DFT results

formula	theory	log10 of the dark current density [A/cm²]
Te–Al pair in 4-µm-thick silicon with a doping concentration of 5×10¹⁴ cm⁻³	drift-diffusion with capture rates from HSE06-corrected PBE levels and PBE couplings	-21.5